DFT results

[r2SCAN+rVV10] PH3 adsorbed on amorphous HfO2 with 6.7 F per nm², coverage 0.84 per nm², intact (remark: one small patch, and a learned potential made the glass; the surface is metastable, as it has a lower form; a bond of the surface opens): deformation energy of the surface = 0.19 eV, deformation energy of the adsorbate = 0.08 eV, interaction energy of the deformed adsorbate and surface = -1.14 eV, nonlocal dispersion term of the adsorption energy = -0.15 eV, zero-point energy change on adsorption = 0.09 eV, highest harmonic wavenumber of the adsorbate = 2490 cm-1
[r2SCAN+rVV10] polar Pca2₁ phase of Hf0.5Zr0.5O2 with 6.25 cat.% Gd and compensating vacancies on 1.56% of O sites, clamped to the polar phase's (111) plane at -2% biaxial strain, in its own lowest orientation, one quasi-random Hf15Zr15Gd2O63 cell (remark: not checked against measurements): shortest edge of the pseudocubic cell = 5.036 Å, middle edge of the pseudocubic cell = 5.065 Å, longest edge of the pseudocubic cell = 5.218 Å
[r2SCAN+rVV10] Hf0.25Zr0.75O2 with the monoclinic P21/c structure, Ba acceptors on 6.25% of the cation sublattice, O-site vacancies (3.12%) providing charge compensation, stress-free, one quasi-random Zr23Hf7Ba2O62 cell: effective coordination number of Ba = 5.9, mean bond length of Ba = 2.573 Å, effective coordination number of Zr = 6.5, mean bond length of Zr = 2.136 Å, effective coordination number of Hf = 6.7, mean bond length of Hf = 2.130 Å
[a collision-limit estimate on CCSD(T)//PBE0-D3(BJ) with Lindemann falloff] gas-phase reaction Ir(C2H4)2Cp → Ir(C2H4)2 + Cp (remark: not checked against measurements): log10 of an upper bound on the rate constant in s⁻¹ (300 °C, in 100 Pa of N2) = -13.8